Simulation summary

AgOsOCl4 (P-1); r2SCAN+rVV10; net spin moment (with spin-orbit coupling) 0.15 μB per formula unit
Zr8CO3 (C2/m); r2SCAN; elastic constant (C11) 300 GPa; elastic constant (C12) 95.9 GPa; elastic constant (C13) 97.9 GPa; elastic constant (C22) 305 GPa; elastic constant (C23) 73.4 GPa; elastic constant (C33) 311 GPa
Rh3Zn2Si2 (R-3m); r2SCAN; states at the Fermi level per eV per atom of its element (Rh 4d) 0.51; states at the Fermi level per eV per atom of its element (Zn 3d) 0.018; states at the Fermi level per eV per atom of its element (Si 3p) 0.33
CoSeO3·2H2O (P2_1/c); r2SCAN+U; elastic constant (C44) 31.9 GPa; elastic constant (C55) 19.7 GPa; elastic constant (C66) 24.1 GPa; elastic constant (C15) 4.5 GPa; elastic constant (C25) -7.7 GPa; elastic constant (C35) 1.5 GPa